transition-state theory on optB88-vdW//r2SCAN+rVV10 (no better than guessing on published processes) run on wurtzite CoO(0001) with 5.7 bridging OH per nm² (a model of cobalt's native oxide) versus amorphous SiO2 with 4.1 OH per nm², initial uptake of MoCl5 after the inhibitor acetylacetone (enol) (100 Pa; a full layer wherever it stays), precursor at 10 Pa (remark: r2SCAN+rVV10 missed its lab check on sticking probabilities; first steps on ideal surfaces, not a film's selectivity; one patch of a glass that a learned potential made; the slab has a lower form; this approach missed its lab check on selectivity; this method nearly closes the oxide's gap; uptake on SiO2 may be too low; uptake on oxidised Co may be too high) finished: lg of the uptake rate on surface-oxidised Co relative to that on SiO₂, at 250 °C = 0.0